Computed values

formula & symmetry & case & method & result \\
\hline
Sn₂SeTe & C2/m & (100) surface plane, t_film = 21.3 Å & PBEsol & average distance from each atom to its closest neighbor 2.944 Å; distance between the top and bottom atomic planes of the slab 20.36 Å; shortest interatomic distance d_min 2.791 Å \\
SnGeSe₂ & Pmc2₁ & sheet, 1L & rev-vdW-DF2 & average distance from each atom to its closest neighbor 2.625 Å; thickness d from the bottommost to the topmost atom 2.702 Å; unit cell dimension a 4.093 Å; unit cell dimension b 4.380 Å \\
RuNi & - & (100) film, ~8 Å slab cut parallel to {111} of the cubic parent structure, with Rh occupying the outermost Ni sites & LDA & average distance from each atom to its closest neighbor 2.519 Å; thickness d from the bottommost to the topmost atom 7.166 Å; nearest-neighbor distance between a substituted site and the rest of the film 2.497 Å \\
In3Ga2P3As2 & R3m & (11-20) surface, 4.1 Å film & PBEsol & average distance from each atom to its closest neighbor 2.425 Å; distance between the top and bottom atomic planes of the slab 2.879 Å; shortest interatomic distance d_min 2.287 Å \\
Pd₃Ag & I4/mmm & (100) surface plane, t_film = 7.8 Å & PBEsol & average distance from each atom to its closest neighbor 2.723 Å; distance between the top and bottom atomic planes of the slab 6.041 Å; shortest interatomic distance d_min 2.708 Å \\
CrTaTe₄ & Pmn2₁ & sheet, 2L & rev-vdW-DF2 & average distance from each atom to its closest neighbor 2.711 Å; thickness d from the bottommost to the topmost atom 10.43 Å; average interlayer distance d 6.742 Å \\
Ga₂Al₃As₄Sb & R3m & (112̄0) surface plane, t_film = 8.2 Å & PBE & average distance from each atom to its closest neighbor 2.487 Å; distance between the top and bottom atomic planes of the slab 7.354 Å; shortest interatomic distance d_min 2.452 Å \\
CoWP & Pnma & (001) surface plane, t_film = 13.4 Å & r2SCAN & average distance from each atom to its closest neighbor 2.236 Å; distance between the top and bottom atomic planes of the slab 12.14 Å; shortest interatomic distance d_min 2.142 Å \\
NbAs2 & I4/mmm & (110) surface, 4.8 Å film & PBEsol & average distance from each atom to its closest neighbor 2.613 Å; distance between the top and bottom atomic planes of the slab 2.596 Å; shortest interatomic distance d_min 2.613 Å \\
W3Mo2 & I4/mmm & (110) surface, 6.7 Å film & PBEsol & average distance from each atom to its closest neighbor 2.658 Å; distance between the top and bottom atomic planes of the slab 4.311 Å; shortest interatomic distance d_min 2.653 Å \\
GaAlO3 & R-3 & (10-11) surface, 8.1 Å film & PBEsol & average distance from each atom to its closest neighbor 1.808 Å; distance between the top and bottom atomic planes of the slab 7.892 Å; shortest interatomic distance d_min 1.738 Å \\
wurtzite gallium arsenide & - & (101̄0) surface plane, t_film = 3.5 Å & PBEsol & average distance from each atom to its closest neighbor 2.424 Å; distance between the top and bottom atomic planes of the slab 1.839 Å; shortest interatomic distance d_min 2.424 Å \\
C54 TiGe2 & Fddd & (100) surface, 7.6 Å film & PBE & average distance from each atom to its closest neighbor 2.521 Å; distance between the top and bottom atomic planes of the slab 6.176 Å; shortest interatomic distance d_min 2.427 Å \\
rhombohedral graphite (carbon) & R3̄m & sheet, 3L & rev-vdW-DF2 & average distance from each atom to its closest neighbor 1.423 Å; thickness d from the bottommost to the topmost atom 6.662 Å; average interlayer distance d 3.331 Å \\
MgPbSSe & R3m & (112̄0) surface plane, t_film = 8.1 Å & PBE & average distance from each atom to its closest neighbor 2.556 Å; distance between the top and bottom atomic planes of the slab 6.931 Å; shortest interatomic distance d_min 2.427 Å \\
Pt & Fm-3m & (001) surface, 15.6 Å film & LDA & average distance from each atom to its closest neighbor 2.728 Å; distance between the top and bottom atomic planes of the slab 13.50 Å; shortest interatomic distance d_min 2.709 Å \\
Ni (nickel) & Fm3̄m & (001) surface plane, t_film = 7.0 Å & PBE & average distance from each atom to its closest neighbor 2.444 Å; distance between the top and bottom atomic planes of the slab 5.181 Å; shortest interatomic distance d_min 2.444 Å \\
TiGeSi & C2/c & (001) surface plane, t_film = 10.9 Å & PBE & average distance from each atom to its closest neighbor 2.565 Å; distance between the top and bottom atomic planes of the slab 9.146 Å; shortest interatomic distance d_min 2.475 Å \\
TiS3 & - & sheet & PBE & average distance from each atom to its closest neighbor 2.261 Å; thickness d from the bottommost to the topmost atom 5.696 Å; unit cell dimension a 3.420 Å; unit cell dimension b 5.020 Å; Ti–neighbour distance averaged over the 8 closest atoms 2.534 Å \\
Si₂CGe & P3m1 & (112̄0) surface plane, t_film = 6.8 Å & PBEsol & average distance from each atom to its closest neighbor 1.990 Å; distance between the top and bottom atomic planes of the slab 6.759 Å; shortest interatomic distance d_min 1.820 Å \\
B2 cobalt monosilicide & - & (110) surface plane, t_film = 7.8 Å & PBEsol & average distance from each atom to its closest neighbor 2.321 Å; distance between the top and bottom atomic planes of the slab 6.008 Å; shortest interatomic distance d_min 2.266 Å \\
YScInN₃ & C2/m & (100) surface plane, t_film = 9.8 Å & r2SCAN & average distance from each atom to its closest neighbor 2.159 Å; distance between the top and bottom atomic planes of the slab 8.188 Å; shortest interatomic distance d_min 2.052 Å \\
CdHgSeTe & R3m & (112̄0) surface plane, t_film = 8.9 Å & PBEsol & average distance from each atom to its closest neighbor 2.645 Å; distance between the top and bottom atomic planes of the slab 7.467 Å; shortest interatomic distance d_min 2.592 Å \\
PdSi (palladium monosilicide) & - & (100) film, ≈11 Å thick, Si → Ge substitution at the outermost Si sites & PBE & average distance from each atom to its closest neighbor 2.467 Å; thickness d from the bottommost to the topmost atom 10.64 Å; nearest-neighbor distance between a substituted site and the rest of the film 2.571 Å \\